Simulation summary

rutile TiO$_{2}$, substitutional technetium on the titanium site (TcTi), charge +2, spin 1/2, about C2 symmetry, nucleus: O with 1 Tc at 1.74 Å and 2 Ti at 2.20 Å, 1.74 Å from the atom with the most spin | r2SCAN on HSE06 geometries (remark: in a test radical the isotropic part was over 25% off the all-electron value) | ¹⁷O isotropic hyperfine coupling constant: 4.05 MHz | anisotropic part b of the ¹⁷O hyperfine interaction (A∥ = a$_{iso}$ + 2b): 2.12 MHz
forward reaction hfac* + O* → CF$_{3}$C(O)CC(CF$_{3}$)O* + OH* on the (100) surface of Ir, hfac: hexafluoroacetylacetonate | optB88-vdW//rev-vdW-DF2 (remark: not checked against measurements) | ΔE$_{rxn}$ (species adsorbed separately): -0.12 eV
dissociation of bis(trimethylsilyl)amide from InCl$_{2}$(hmds) in the gas phase, hmds: bis(trimethylsilyl)amido | B2GP-PLYP-D3(BJ)//ωB97X-D3(BJ) (remark: not checked against measurements) | bond strength (BDE, 0 K): 3.49 eV
amorphous oxide of In and Ga in the atomic ratio 3:1, O atom (bonded to 3 In and 1 Ga at 2.04 to 2.21 Å), defect-free, melt-quenched sample 6 | r2SCAN (remark: such values missed their lab check; a learned potential made the glass) | ¹⁷O quadrupole coupling C_Q (eQV_zz/h): 1.83 MHz | EFG asymmetry parameter η: 0.78
Cl-terminated Si(100)-(2×1) (one Cl per dimer atom), etch step (*Si)2(*SiCl)CCl → the surface without it + CCl2(g) (CCl2 leaving, with its neighbour's Cl; C in place of the reacting Si atom), computational cell spanning 1.18 nm² in the surface plane | rev-vdW-DF2//r2SCAN+rVV10 (remark: r2SCAN+rVV10 missed its lab check on barriers; a spin crossing wasn't calculated; for the first to leave a perfect terrace; the products lie above the transition state; the saddle covers only part of the step) | activation energy: 4.72 eV
the reaction CH3O* → CH3* + O* on Al-terminated Ni2Al3(10-11) | harmonic transition-state theory on optB88-vdW//rev-vdW-DF2 (remark: the same calculation in rev-vdW-DF2 missed its lab check on barriers) | log10(k$_{1}$/s⁻¹), forward step, T = 200 °C: -1.8 | log10(k$_{1}$/s⁻¹), forward step, T = 300 °C: 1.0 | log10(k$_{1}$/s⁻¹), forward step, T = 400 °C: 3.0 | log₁₀(k_−1/s⁻¹), reverse step, per site with θ = 1 for each reacting adsorbate, T = 300 °C: -14.3
Rh(hfac)(CO)2 adsorbed on Rh(111) precovered with 5.7 NH per nm², 1.57 nm² cell, hfac: hexafluoroacetylacetonate | r2SCAN+rVV10//rev-vdW-DF2 (remark: the same calculation in rev-vdW-DF2 missed its lab check on clean surfaces; the slab's lower magnetic state isn't used) | adsorption energy (negative values indicate binding): -3.36 eV | change in adsorption energy relative to the clean surface (positive = weaker binding): 0.90 eV
h-BN [P63/mmc], B on N's site next to C on N's site, at the measured lattice, charge 0, spin 1/2, about C1 symmetry, nucleus: B with 2 N at 1.42 Å and 1 B at 1.60 Å, 1.6 Å from the atom with the most spin | DD-PBE0 on HSE06 geometries | ¹¹B Fermi contact term A$_{iso}$: 4.92 MHz | axial part b of the boron-11 hyperfine tensor (where A∥ = a + 2b): 5.88 MHz | C$_{Q}$(¹¹B): 4.36 MHz | local spin population from Voronoi analysis: 0.056 electrons
ZrB$_{2}$ [P6/mmm, No. 191], vacancy-mediated yttrium diffusion, substituting for Zr, as a complex with a vacant Zr site | RPBE on r2SCAN geometries (remark: the same calculation in r2SCAN missed its lab check; may not be converged with the cell's size) | extrinsic diffusion activation energy (fixed vacancy concentration): 5.95 eV
W substituting for Si at the (131) twin boundary in C54 TiSi2, one solute atom per 0.73 nm², with a the shortest axis and c the longest | PBEsol (remark: not checked against measurements) | energy of the solute at its most stable segregation site minus that on a substitutional site in bulk TiSi$_{2}$: -0.83 eV
zircon-type HfSiO$_{4}$, substitutional copper on the hafnium site (CuHf), charge +1, spin 2, about C1 symmetry, nucleus: O with 1 Si at 1.67 Å and 1 Hf at 2.15 Å, 2.94 Å from the atom with the most spin | r2SCAN on HSE06 geometries (remark: a lower, rearranged state exists) | ¹⁷O nuclear quadrupole coupling e²Qq/h: -10.1 MHz | local spin population from Voronoi analysis: 0.640 electrons
cubic (B1) Al$_{0.67}$Sc$_{0.33}$N with 4.17% cation-site Zn and 4.17% anion-site O substitution, fully relaxed, single Al$_{30}$Sc$_{16}$Zn$_{2}$N$_{46}$O$_{2}$ SQS | r2SCAN+rVV10 (remark: this method missed its lab check) | energy difference from the wurtzite phase, E − E$_{wurtzite}$: 119.2 meV per formula unit
2H-MoSe2 (P63/mmc) with Si on 2.08% of the Se sites (6.7×10²⁰ cm⁻³), bulk layered crystal, periodic array of neutral dopants, at the undoped r2SCAN+rVV10 lattice, no spin-orbit coupling | LAK on r2SCAN+rVV10 geometries (remark: not checked against measurements) | unfolded valence-band dispersion velocity relative to the undoped valence band, at the energy where one hole per dopant would be accommodated: 0.82 | retained spectral weight of the unfolded valence band at the energy corresponding to one hole per dopant: 80 % | Si contribution to the valence band at the one-hole-per-dopant level: 0.9 % | share of the band on the replaced atom before doping, valence band, at the level that one hole per dopant would reach: 0.5 %
an extra La atom in silicon-rich hydrogenated amorphous silicon nitride (SiN:H) with 13% H, Fermi level at mid-gap | r2SCAN+rVV10 on r2SCAN geometries (remark: not checked against measurements; the glass is a bond-switching model) | energetically favored charge state: 1 e
SrTiO$_{3}$ in the perovskite structure with 2 Ba and 2 Hf substituting for Sr and Ti, respectively, per 8 f.u., one special quasirandom structure, stress-free, monoclinic Cc | r2SCAN+rVV10 (remark: not checked against measurements) | mean distance between hafnium and its coordinating neighbours: 2.055 Å | shortest Hf–ligand distance: 2.020 Å | effective coordination number of Hf: 6 | max. Hf displacement from ideal site: 0.03 Å | max. O displacement from ideal site: 0.37 Å
amorphous InGaZnO_x (In/Ga/Zn molar ratio 1/3/6), O atom (bonded to 1 Ga and 3 Zn; 3.42 Å from the defect) at an O vacancy (charge +2; the missing O was bonded to 1 Ga and 2 Zn; nearest metals Zn at 2.3 Å, Zn at 2.4 Å, Ga at 2.5 Å, Zn at 2.9 Å and Ga at 3.0 Å) | r2SCAN (remark: not checked against measurements; a learned potential made the glass; without the cell's charged background, about 0.2 eV higher per unit of positive charge; with the core hole its sign may differ) | initial-state O 1s core-level binding energy shift relative to the O average in the defect-free film: 0.73 eV | initial-state O 1s core-level binding energy shift relative to the same atom in the defect-free structure: 0.22 eV